OsO2 (space group Pa-3) | r²SCAN | density ρ 12.71 g/cm^3 | mean distance to the closest neighbouring atom 1.996 Å | a 4.879 Å | ⟨d⟩ from the Os site to its 6 NNs 1.996 Å [experimental value: OsO2 (P42/mnm): density = 11.37 g/cm³ (294.55 K, brown form)]